PBEsol+DMFT predicts that cubic Ni6Ga2N (Fm-3m, no. 225) has a largest lasting magnetic moment of any d shell in the paramagnetic regime of 0.076 μ_B, a largest instantaneous d-shell magnetic moment of 1.039 μ_B and a quasiparticle mass enhancement 1/Z of 1.406.